HSE gives Pd substituting for Rh in HfRh2Ga (P4/mmm) (1 in 16) a near-Fermi-level density of states (DOS, window half-width ≈ 0.4 eV) of 0.376 states/eV per atom.
r2SCAN+D3(BJ)-ATM predicts that a free-standing 2D crystal of monoclinic ZrPt4S5Se5 (No. 8) (1-layer) (remark: doubtful) has an IP of 5.97 eV.
r²SCAN predicts that a neutral Cr vacancy (V_Cr) in cubic CuGaCr4S8 (No. 216) (supercell size: 28 atoms) (remark: not the ground state) has a mean radial shift ⟨Δr⟩ of the defect's first neighbours (negative if inward) of 0.049 Å and a largest displacement magnitude among host-lattice atoms of 0.197 Å.
MACE-MPA-0 (machine-learned potential) predicts that tetragonal MgY2MnB (No. 123) has an incompressibility of 43 GPa.
PET-OMat-S (machine-learned potential) gives tetragonal Sc2Zn (No. 139) a lowest ω_opt(Γ) (< 0 if imaginary) of 144.9 cm⁻¹.
optB88-vdW gives monoclinic Pt2SnSb3 (No. 6) (remark: doubtful: it includes the strain energy of another functional's geometry) a heat of formation of -0.32 eV/atom.
PET-OMat-S (machine-learned potential) gives a (101)-oriented surface of tetragonal Cs2TeCl4I2 (No. 139) (slab thickness = 6.3 Å) a specific surface energy of 0.02 J/m2.
DFT-LDA gives a neutral Ga vacancy (V_Ga) (site 1 of 2) in orthorhombic InGa4Te7 (No. 31) (24-atom simulation cell, with respect to the elemental phases) (remark: doubtful: it includes the strain energy of another functional's geometry) an E_form of 1.97 eV.
r²SCAN gives Cr at the Mo position (Cr_Mo) in orthorhombic TaMoIr2Co4 (No. 38) (1-in-4 replacement) (remark: doubtful) a near-Fermi-level density of states (DOS, window half-width ≈ 0.4 eV) of 0.669 states/eV per atom, a spin polarization around the Fermi energy of -34.68 %, a M_tot per cell of 12.57 μB and a largest local magnetic moment (spin contribution) of 2.453 μB.
MACE-MPA-0 (machine-learned potential) predicts that tetragonal AgBi2SbTe4 (No. 139) has an incompressibility of 40 GPa.
optB88-vdW gives Ni at the Co position (Ni_Co) in rhombohedral CoPd5 (No. 155) (1-in-4 replacement) a near-Fermi-level density of states (DOS, window half-width ≈ 0.4 eV) of 1.494 states/eV per atom, a spin polarization around the Fermi energy of -46.27 %, a M_tot per cell of 13.66 μB and a largest local magnetic moment (spin contribution) of 2.119 μB.
BLYP gives orthorhombic SrLa2Ir6Si6 (No. 69) a near-Fermi-level density of states (DOS, window half-width ≈ 0.4 eV) of 0.366 states/eV per atom.
r²SCAN gives rhombohedral Fe2Co3 (No. 166) a calculated bandgap of 0.00 eV.
MS1 gives Hg substituting for Au (4-fold site) in Ba2PdAu3Zn4 (P-4m2) (1 in 12) a near-Fermi-level density of states (DOS, window half-width ≈ 0.4 eV) of 0.466 states/eV per atom.
r²SCAN predicts that Ba substituting for K in KNaCd2Sb2 (P-3m1) (1 in 4) has an energy of substitution of -0.91 eV.
MACE-MPA-0+D3(BJ) (machine-learned potential) predicts that a neutral Ga vacancy (V_Ga) in tetragonal InGa2AlSb4 (No. 115) (32-atom simulation cell, with respect to the elemental phases) has an E_form of 1.35 eV.
r2SCAN+D3(BJ)-ATM gives a neutral Cu vacancy (V_Cu) in triclinic BaCuBiTe3 (No. 2) (36-atom simulation cell, with respect to the elemental phases) (remark: doubtful: it includes the strain energy of another functional's geometry) an E_form of 0.28 eV.
GGA-PBEsol predicts that Cd at the In position (Cd_In) in hexagonal Pd2InGa (No. 194) (1-in-8 replacement) (remark: doubtful) has an energy of substitution of 0.48 eV.
r²SCAN gives a (110)-oriented surface of Heusler YPd2Sn (slab thickness = 7.1 Å) a specific surface energy of 1.07 J/m2.
r2SCAN+rVV10 gives Ni at the Zn position (Ni_Zn) (next to 1 W, 5 Zn and 8 Zr) in tetragonal Zr4WZn3 (No. 123) (1-in-12 replacement) an energy of substitution of 0.34 eV.
rev-vdW-DF2 gives hexagonal HfMoS2Te2 (No. 187) a near-Fermi-level density of states (DOS, window half-width ≈ 0.4 eV) of 0.493 states/eV per atom.
r2SCAN+SOC gives a (001)-oriented surface of orthorhombic Pd6Au5In (No. 71) (slab thickness = 12.5 Å) (remark: doubtful: it includes the strain energy of another functional's geometry) a specific surface energy of 1.36 J/m2.
GGA-PBEsol gives a slab cut parallel to the (110) plane of Ca3Ga4Si2 (roughly 8 angstroms thick, using the ordered phase's crystallographic axes) a lattice parameter a of 5.985 Å, a lattice constant b of 8.355 Å, a mean nearest-neighbour (NN) spacing of 2.621 Å and a vertical distance between the top and bottom atoms of 6.851 Å.
r2SCAN+rVV10 gives a neutral Ag vacancy in TiCoAgAl (P4mm) (32-atom cell, from the pure elements) (remark: doubtful: it includes the strain energy of another functional's geometry) an E_form of 0.17 eV.